Calculated properties

hexagonal La2O3, vacancy-mediated Y diffusion on the La sublattice, path: the lowest for long-range travel within one plane, charge -3 by r2SCAN (remark: a rival form or path lies close; an unconfirmed saddle; it may have changed its form; not checked against measurements) → hopping barrier for (001) biaxial strain of -2% 1.489 eV